DFT results

At the DFT-r2SCAN level, WTi2C3 (Cm) (on the lattice of WMo2C3) shows a mean distance to the closest neighbouring atom of 2.153 Å and a mean bond length between the Ti site and its 6 nearest neighbours of 2.209 Å.
At the DFT-r2SCAN level, MoNbCN (#160) (on the lattice of NbZrCN) shows a mean distance to the closest neighbouring atom of 2.182 Å and a mean bond length between the Mo site and its 6 nearest neighbours of 2.311 Å.
According to DFT-r2SCAN, V2SiO5 (#141) (-4.5% uniaxial strain along [001], other dimensions held) has a mean distance to the closest neighbouring atom of 1.750 Å, a shortest O–neighbor distance in the first coordination shell of 1.609 Å and a maximum first-shell bond length around oxygen of 1.999 Å.
According to DFT-r2SCAN, Al5C3N (#186) (+3% biaxial strain in the (10-10) plane, other dimensions held) has a mean distance to the closest neighbouring atom of 1.955 Å, a shortest Al–neighbor distance in the first coordination shell of 1.877 Å and a maximum first-shell bond length around aluminum of 2.215 Å.
At the DFT-HSE06 level, V2RbCsN4 (#216) (+2% uniaxial strain along [110], other dimensions held) shows a mean distance to the closest neighbouring atom of 2.197 Å, a shortest Cs–neighbor distance in the first coordination shell of 3.421 Å and a maximum first-shell bond length around cesium of 3.616 Å.
According to DFT-r2SCAN, BaInP (P3m1) (on the lattice of SrInP) has a mean distance to the closest neighbouring atom of 2.822 Å and a mean bond length between the Ba site and its 3 nearest neighbours of 3.097 Å.
At the DFT-PBEsol level, Pb3GeSe4 (#166) (on the lattice of Pb3SnSe4) shows a mean distance to the closest neighbouring atom of 3.008 Å and a mean bond length between the Ge site and its 6 nearest neighbours of 2.892 Å.
At the DFT-r2SCAN level, zinc-blende BeSe (#216) (+3% shear strain between [001] and [110]) shows a mean distance to the closest neighbouring atom of 2.219 Å, a shortest Be–neighbor distance in the first coordination shell of 2.219 Å and a maximum first-shell bond length around beryllium of 2.257 Å.
According to DFT-r2SCAN, HgZn3S3Te (R3m) (+1.6% uniaxial strain along [1-100], other dimensions held) has a mean distance to the closest neighbouring atom of 2.419 Å, a shortest Hg–neighbor distance in the first coordination shell of 2.508 Å and a maximum first-shell bond length around mercury of 2.772 Å.
According to DFT-r2SCAN, Sc2S2Te (Immm) (+4.5% biaxial strain in the (100) plane, other dimensions held) has a mean distance to the closest neighbouring atom of 2.652 Å, a shortest S–neighbor distance in the first coordination shell of 2.570 Å and a maximum first-shell bond length around sulfur of 2.697 Å.
At the DFT-r2SCAN level, wurtzite InSb (P63mc) (+1.5% uniaxial strain along [0001], other dimensions held) shows a mean distance to the closest neighbouring atom of 2.847 Å, a shortest Sb–neighbor distance in the first coordination shell of 2.847 Å and a maximum first-shell bond length around antimony of 2.872 Å.
According to DFT-PBEsol, Ga2Al2Ba (#139) (on the lattice of BaAl2Sn2) has a mean distance to the closest neighbouring atom of 2.943 Å and a mean bond length between the Ga site and its 4 nearest neighbours of 2.770 Å.
According to DFT-r2SCAN, Al2InScN4 (#12) (+1.6% biaxial strain in the (100) plane, other dimensions held) has a mean distance to the closest neighbouring atom of 2.134 Å, a shortest In–neighbor distance in the first coordination shell of 2.279 Å and a maximum first-shell bond length around indium of 2.289 Å.
According to DFT-r2SCAN, BeAg2GeTe3Se (P1) (on the lattice of BeAg2SnTe3Se) has a mean distance to the closest neighbouring atom of 2.503 Å and a mean bond length between the Ge site and its 4 nearest neighbours of 2.606 Å.
At the DFT-r2SCAN level, zinc-blende ZnS (+1% biaxial strain in the (111) plane, other dimensions held) shows a mean distance to the closest neighbouring atom of 2.344 Å, a shortest S–neighbor distance in the first coordination shell of 2.344 Å and a maximum first-shell bond length around sulfur of 2.350 Å.
At the DFT-r2SCAN level, Bi2ZnCaBa (#36) (+1.5% biaxial strain in the (001) plane, other dimensions held) shows a mean distance to the closest neighbouring atom of 3.096 Å, a shortest Ca–neighbor distance in the first coordination shell of 3.255 Å and a maximum first-shell bond length around calcium of 3.313 Å.
According to DFT-PBEsol, CaZrF6 (C2/m) (on the lattice of CaTiF6) has a mean distance to the closest neighbouring atom of 2.027 Å and a mean bond length between the Zr site and its 6 nearest neighbours of 2.002 Å.
At the DFT-r2SCAN level, Zn2CaBaSi2 (#164) (on the lattice of BaCaZn2Ge2) shows a mean distance to the closest neighbouring atom of 2.787 Å and a mean bond length between the Si site and its 3 nearest neighbours of 2.512 Å.
At the DFT-PBEsol level, TiRb2Cl6 (#148) (on the lattice of Rb2ZrCl6) shows a mean distance to the closest neighbouring atom of 2.613 Å and a mean bond length between the Ti site and its 6 nearest neighbours of 2.341 Å.
According to DFT-r2SCAN, InPt2Mg (#123) (on the lattice of MgNi2In) has a mean distance to the closest neighbouring atom of 2.655 Å and a mean bond length between the Pt site and its 8 nearest neighbours of 2.655 Å.
According to DFT-r2SCAN, ZrNb2W3 (P4/mmm) (on the lattice of MoNb2W3) has a mean distance to the closest neighbouring atom of 2.752 Å and a mean bond length between the Zr site and its 8 nearest neighbours of 2.837 Å.
According to DFT-r2SCAN, PbGe3Si (Imm2) (on the lattice of SnGe3Si) has a mean distance to the closest neighbouring atom of 2.475 Å and a mean bond length between the Pb site and its 4 nearest neighbours of 2.640 Å.
At the DFT-r2SCAN level, Ga2CuLa (#166) (on the lattice of LaAuGa2) shows a mean distance to the closest neighbouring atom of 2.761 Å and a mean bond length between the Cu site and its 6 nearest neighbours of 2.607 Å.
According to DFT-r2SCAN, Y5AlN6 (Cmmm) (on the lattice of Sc5AlN6) has a mean distance to the closest neighbouring atom of 2.138 Å and a mean bond length between the Y site and its 6 nearest neighbours of 2.239 Å.
At the DFT-PBEsol level, IrDySi3 (#107) (+2% uniaxial strain along [100], other dimensions held) shows a mean distance to the closest neighbouring atom of 2.488 Å, a shortest Ir–neighbor distance in the first coordination shell of 2.327 Å and a maximum first-shell bond length around iridium of 2.370 Å.
At the DFT-r2SCAN level, WV (#38) (on the lattice of TiW) shows a mean distance to the closest neighbouring atom of 2.743 Å and a mean bond length between the V site and its 14 nearest neighbours of 2.934 Å.
According to DFT-r2SCAN, Al5N2P3 (#44) (on the lattice of Al5N2As3) has a mean distance to the closest neighbouring atom of 2.099 Å and a mean bond length between the P site and its 4 nearest neighbours of 2.376 Å.
According to DFT-r2SCAN, AlAuZr (#194) (+3% uniaxial strain along [11-20], other dimensions held) has a mean distance to the closest neighbouring atom of 2.718 Å, a shortest Au–neighbor distance in the first coordination shell of 2.569 Å and a maximum first-shell bond length around gold of 2.609 Å.
According to DFT-r2SCAN, ZnZr4Sc (#65) (on the lattice of ScZr4Mg) has a mean distance to the closest neighbouring atom of 3.094 Å and a mean bond length between the Zn site and its 12 nearest neighbours of 3.240 Å.
At the DFT-r2SCAN level, Ga2Sr2Si2PN5 (#1) (on the lattice of Sr2Al2Si2PN5) shows a mean distance to the closest neighbouring atom of 1.932 Å and a mean first-shell distance at the Ga site of 1.948 Å.
According to DFT-r2SCAN, Pt3Ti (#139) (on the lattice of TiAl3) has a mean distance to the closest neighbouring atom of 2.703 Å and a mean bond length between the Pt site and its 12 nearest neighbours of 2.815 Å.
According to DFT-r2SCAN, delafossite CuScO2 (#166) (-3.6% uniaxial strain along [0001], other dimensions held) has a mean distance to the closest neighbouring atom of 1.861 Å, a shortest Sc–neighbor distance in the first coordination shell of 2.096 Å and a maximum first-shell bond length around scandium of 2.096 Å.